r²SCAN ΔSCF on r²SCAN+rVV10 geometries run on β-Si₃N₄(0001):F,NH (6.0 and 6.0 nm⁻²), C atom (bonded to 3 H and Al; one of 2 alike) of intact adsorbed AlMe2(OiPr), coverage 0.67 per nm² (remark: its lab check passed, but had no case like this; at best metastable, as a reacted form is lower) finished: C 1s BE (vs. E_vac of the adsorbate-free surface, one-point calibration to experiment) = 288.38 eV
r²SCAN-D4/SMD//B3LYP-D4 run on aqueous cleavage of the Si-O bond of Si(OH)2-O in the ring Si(OH)2O(SiH2O)2 (a cluster model of strained SiO2) by two HF, 3 further explicit waters, etchant at 1 mol/L, its parts already together, associative path (remark: this method missed its lab check; the change with temperature is unreliable) finished: log10 of the Eyring rate constant per bond (s⁻¹) at 80 °C and 1 M preassociated etchant = 4.0